{"formula": "Ru/o-Hf0.5Zr0.5O2/Ru stack in short circuit ((111)-oriented Pca2_1 film, (0001)-oriented metal)", "case": "6 cation planes thick, ordered alloy, hcp Ru strained to fit the film, abrupt single-domain model, polarization counted from cubic fluorite, with 1/2 O added for each outermost cation at its top interface, at the top electrode", "xc": "TASK on r2SCAN+rVV10 geometries", "remark": "the same calculation in r2SCAN+rVV10 missed its lab check; includes any change in the interface's bonding", "switching-induced shift of the electron injection barrier (P away from minus toward the electrode) [eV]": -0.11}
{"formula": "amorphous oxide with a metal composition of In:Ga:Zn = 2:1:1", "case": "Ga atom (bonded to 4 O; to 5 O without the defect; 2.50 Å from the defect) at an O vacancy (charge +2; the missing O was bonded to 2 Ga and 1 Zn; nearest metals Zn at 2.0 Å, Ga at 2.2 Å, Ga at 2.3 Å, Ga at 2.5 Å and Ga at 3.3 Å)", "xc": "LAK on r2SCAN geometries", "remark": "such values missed their lab check; a learned potential made the glass", "⁷¹Ga NMR quadrupolar coupling parameter C_Q [MHz]": 23.9}
{"formula": "pseudomorphic Pt on clean TiC(100)", "xc": "rev-vdW-DF2", "remark": "the same calculation in r2SCAN+rVV10 missed its lab check on wetting", "incremental formation energy per atom of layer 1 vs. unstrained bulk metal (negative values indicate wetting) [eV]": 0.25, "energy per atom to add ML 2, referenced to strain-free bulk metal [eV]": -0.01, "energy per atom to add ML 3, referenced to strain-free bulk metal [eV]": 0.18, "Δγ for the first monolayer, bulk-metal reference [J/m^2]": 0.42}
{"formula": "clean (010)-oriented NiSi surface (Pnma convention, b shorter than a and c)", "case": "Cl atom (in BCl2; bonded to B) of reacted BCl3 (split into BCl2 (on Ni and Si) and Cl (on Si)), surface concentration Γ = 0.89 nm⁻²", "xc": "r2SCAN ΔSCF on r2SCAN+rVV10 geometries", "remark": "not checked against measurements; the thin slab distorts; the surface is metastable, as it has a lower form; other products may be lower", "BE(Cl 2p3/2) + Φ(adsorbate-free surface) − BE(Cl 2p3/2, Cl bonded to B in BCl3 gas) [eV]": -3.69, "initial-state component of the Cl 2p3/2 binding energy shift with respect to Cl bound to B in gaseous BCl3, vacuum-referenced by adding the adsorbate-free surface's work function [eV]": -1.11, "final-state effect on the Cl 2p3/2 core-electron binding energy shift from Cl bonded to B in gaseous BCl3, with energy scales aligned by adding the adsorbate-free surface's work function [eV]": -2.58}
{"formula": "ceria (CeO2)", "case": "Mg_i center", "xc": "DD-RSH-CAM", "remark": "this charge state isn't settled", "minimum Mg–O interatomic distance in charge state +2 [Å]": 2.25, "minimum Mg–O interatomic distance in charge state +1 [Å]": 2.25}
{"formula": "otherwise clean GaN(10-10) surface", "case": "reaction NH3(g) + H* → NH2* + H2(g) (exchange with a surface group; the molecule's H atom bonds to the surface group's H atom, and the rest of the molecule stays on the surface) at a surface Ga atom, surface cell area 1.32 nm²", "xc": "ωB97M-V//r2SCAN+rVV10", "remark": "not checked against measurements", "barrier height referenced to the adsorbed state [eV]": 1.90, "relative energy of the transition state (zero = separated reactants) [eV]": 0.20, "Ea,rev (from adsorbed products) [eV]": 0.55}
{"formula": "the reaction CCHCHC(C)CC* → CCHCHC(C)C* + C* on Ir(211)", "xc": "RPBE//rev-vdW-DF2", "remark": "not checked against measurements", "reaction energy relative to isolated adsorbed species, without coadsorbate interactions [eV]": -0.19}
{"formula": "otherwise clean Si(001)-2×1", "case": "reaction SiH2Cl* → SiH2* + Cl* (decomposition of an adsorbed fragment; the group's Cl moves to a surface Si atom that is three or more bonds from its site, and its Si atom bonds to a surface Si atom that is two bonds from its site) at the two atoms of one dimer (Si-SiH2Cl and Si-Cl), 2.36 nm² cell", "xc": "rev-vdW-DF2//r2SCAN+rVV10", "remark": "not checked against measurements; a state with two lone dangling bonds may have a lower, spin-polarized form", "ΔrE [eV]": -0.35}
{"formula": "an O vacancy with added F near the interface of amorphous SiO2 on amorphous InGaZnO4", "case": "1.3 Å into the amorphous InGaZnO4 from interface 1", "xc": "HISS", "remark": "one site in one model; a lower structure may be missing; not checked against measurements", "reaction energy of passivation with F2 as the atomic reservoir, EF at midgap of amorphous InGaZnO4 (negative if exothermic) [eV]": -3.24, "DFT reaction energy of HF passivation with 1/2 H2 by-product, EF at mid-gap in amorphous InGaZnO4 (negative values exothermic) [eV]": -0.20}
{"formula": "Ge", "sg": "#227", "case": "constant hydrostatic P = −2 GPa, tension ∥ [111], other σij relaxed, σ and ε referenced to the state under P alone", "xc": "r²SCAN", "tensile stress (true) at 1% extension [GPa]": 1.40, "tensile stress (true) at 2.5% extension [GPa]": 3.31, "tensile stress (true) at 5% extension [GPa]": 6.16, "tensile stress (true) at 7.5% extension [GPa]": 8.56, "tensile stress (true) at 10% extension [GPa]": 10.3, "tensile stress (true) at 12.5% extension [GPa]": 11.6}
{"formula": "Si atom dissolved interstitially in amorphous TiSi", "case": "relaxed from the largest voids, site-averaged", "xc": "r²SCAN", "remark": "a learned potential made the glass", "net atomic charge of Si from Bader analysis, saddle point of the easiest hop [e]": -0.76, "Bader volume of Si at the saddle point of the lowest-barrier hop [Å^3]": 17.1, "local magnetic moment of Si at the transition state of the lowest-barrier jump [μB]": 0.0, "shortest interatomic distance to Si at the saddle point of the minimum-barrier jump [Å]": 2.31}
{"formula": "Si0.5Ge0.5(100) (2×1) reconstruction with one F on each atom of the dimers", "case": "etch step (*Ge)2(*SiF)GeF + H(g) → (*Ge)(*SiF)GeHF + *Ge• (H• breaking the Ge-Ge back bond), surface unit cell of 1.22 nm²", "xc": "HSE06-D3(BJ)//r2SCAN+rVV10", "remark": "not checked against measurements; its electronic state is in doubt; one random arrangement of the alloy", "reaction energy relative to the separated reactants [eV]": -1.06, "E_rxn at the lowest-energy site found, separated reactants → product [eV]": -1.15}